Calculated properties

Crystal, Symmetry, Method, Colour CIELAB (L*), Colour CIELAB (a*), Colour CIELAB (b*), Colour CIELAB (C*)
YAu3, Fm-3m, r2SCAN, 91, -6, 27, 28
Au2 Ge1 Mg3, "P4/mmm, No. 123", r2SCAN, 96, -2, 5, 6